clean (100)-oriented TiN surface, Cl atom (bonded to Ti of the surface) of the adsorbed product of the step AlCl3 → AlCl2* + Cl*, θ = 0.86 nm⁻² by r2SCAN+rVV10 (remark: the product may have lower forms) -> adsorbate–surface Cl–Ti bond length 2.32 Å, height along the surface normal, measured from the adsorbate-free slab's topmost heavy atom 2.4 Å